Simulation summary

Q: What does r2SCAN give for melt-quenched amorphous Cu-Ni-P (19 at.% Ni and 15 at.% P, balance Cu) (remark: a learned potential made the glass)?
A: The harmonic heat capacity (100 K) is 0.260 J/(g K), the harmonic heat capacity (150 K) is 0.332 J/(g K), the harmonic heat capacity (200 K) is 0.369 J/(g K), the harmonic heat capacity (250 K) is 0.389 J/(g K), the harmonic heat capacity (300 K) is 0.401 J/(g K) and the harmonic heat capacity (400 K) is 0.414 J/(g K).

Q: What does r2SCAN+rVV10 give for amorphous Si37Ti32Nb31 oxide (remark: a learned potential made the glass)?
A: The harmonic heat capacity (500 K) is 0.744 J/(g K) and the harmonic heat capacity (600 K) is 0.780 J/(g K).

Q: What does r2SCAN+rVV10 give for glassy hafnium silicon bismuth oxide (Hf₀.₆₇Si₀.₁₈Bi₀.₁₅O₁.₉₂₅) (remark: a learned potential made the glass)?
A: The harmonic heat capacity (100 K) is 0.126 J/(g K), the harmonic heat capacity (150 K) is 0.183 J/(g K), the harmonic heat capacity (200 K) is 0.228 J/(g K), the harmonic heat capacity (250 K) is 0.262 J/(g K), the harmonic heat capacity (300 K) is 0.288 J/(g K) and the harmonic heat capacity (400 K) is 0.322 J/(g K).

Q: What does r2SCAN+rVV10 give for glassy SiYON (38.6 at.% Si, 2 at.% Y, 17.8 at.% O and 41.6 at.% N) (remark: a learned potential made the glass)?
A: The harmonic heat capacity (100 K) is 0.175 J/(g K), the harmonic heat capacity (150 K) is 0.319 J/(g K), the harmonic heat capacity (200 K) is 0.451 J/(g K), the harmonic heat capacity (250 K) is 0.567 J/(g K), the harmonic heat capacity (300 K) is 0.665 J/(g K) and the harmonic heat capacity (400 K) is 0.812 J/(g K).